tetragonal CaAu3Ge (P4/nmm) | r²SCAN | net magnetic moment μ 0.0 μB per atom